Computed values

1. SrCuIn$_{3}$ [I4mm], at the lattice parameters of LaCuIn$_{3}$: r2SCAN+SOC calculated band gap 0.00 eV
2. La4CS2 [Cmmm]: DFT-PBEsol volume 26.8 Å³ per atom
3. ordered MgS$_{0.2}$Te$_{0.8}$ [Imm2]: DFT-r2SCAN lowest optical phonon at the zone centre (negative if imaginary) 41.52 cm⁻¹, mean electronic relative permittivity 4.819, long-wavelength refractive index (mean over directions) 2.195
4. Hf2CS [R-3m]: DFT (LDA) density of states within about 0.2 eV of the Fermi level 0.314 states/eV per atom, mean Fermi velocity 4.364 10⁵ m/s, energy relative to the P63/mmc structure 101.5 meV/atom, Drude plasma energy (mean over directions) 3.370 eV, Drude plasma energy (in the basal plane) 3.985 eV, resistivity times mean free path, ρλ (mean over directions) 22.57 10⁻¹⁶ Ω m²
5. CsZnBiF6 [P312], -1.5% biaxial strain in the (10-10) plane: DFT-r2SCAN (remark: without LO-TO splitting) highest zone-center phonon 438 cm⁻¹
6. BaSnTe$_{2}$ [R$\bar{3}$m]: DFT-PBEsol calculated smallest direct gap 1.212 eV
7. L10-ordered IrMn, +2.25% [001] uniaxial strain: DFT (LDA) density of states within about 0.4 eV of the Fermi level 1.116 states/eV per atom, largest spin moment on one atom 2.213 μB
8. V2Se [P4/nmm]: rVV10 (remark: without LO-TO splitting) highest zone-center phonon 317 cm⁻¹
9. GeS$_{2}$ [Fdd2], ε = +1.6% along [010], all other strain components zero: PET-OMAD-S (machine-learned potential) energy relative to the unstrained cell 1.054 meV/atom, uniaxial stress, positive in tension 0.753 GPa
10. Hg$_{3}$Se$_{2}$Te [Imm2]: AM05 (remark: without LO-TO splitting) highest zone-center phonon 169 cm⁻¹
11. Pb$_{6}$SSe$_{5}$ [C2/m], (100) plane strained biaxially by -1%: DFT-PBEsol volume 27.7 Å³ per atom
12. ordered In$_{0.25}$Ga$_{0.75}$P$_{0.5}$As$_{0.5}$ [Pm], at the lattice parameters of InGa$_{3}$P$_{2}$Sb$_{2}$: DFT-r2SCAN mean distance to the nearest neighbour 2.521 Å, mean distance from the As site to its 4 nearest neighbours 2.593 Å